Simulation summary

| Formula | Symmetry | Case | Method | Remark | Ionization potential [eV] |
|---|---|---|---|---|---|
| FeIn2Se4 | I-42m | (101) surface, 15.4 Å film | HSE06 hybrid DFT | doubtful: this k-mesh is coarse for a metal | 6.3 |
| orthorhombic RbAgH2Br4 | I222, orthorhombic | (010) surface, 8.1 Å film | r2SCAN meta-GGA | - | 6.2 |
| tetragonal In2AsBi | I-42d, tetragonal | (110) surface, 9.2 Å film | DFT (PBEsol) | - | 4.5 |
| CdZn3S3Te | Cm | (010) surface, 9.9 Å film | HSE12s | - | 6.1 |
| AuBiO2 | - | (001)-oriented film, about 12 Å thick (on the ordered crystal's own axes) | HSE06 hybrid DFT | - | 5.3 |
| Sr2GeNAs | P21/m | (010) surface, 3.9 Å film | DFT-LDA | - | 3.4 |
| monoclinic ScSeS | C2/m, monoclinic | (110) surface, 14.5 Å film | HSE06 hybrid DFT | - | 4.7 |
| PbSnSe2 | - | 2D sheet | vdW-DF3-opt2 | doubtful | 5.9 |
| monoclinic SrIn2I4 | C2/m, monoclinic | (100) surface, 18.2 Å film | r2SCAN+SOC | - | 5.7 |
| SnSiGe2 | P-3m1 | (10-10) surface, 7.1 Å film, hydrogen-capped | DFT (PBEsol) | - | 4.5 |
| Zn2OS | I-42d | (110) surface, 5.2 Å film | r2SCAN+rVV10 | - | 6.2 |
| rhombohedral In3Al2N2P3 | R3m, rhombohedral | (11-20) surface, 3.8 Å film | HSE12 | - | 6.4 |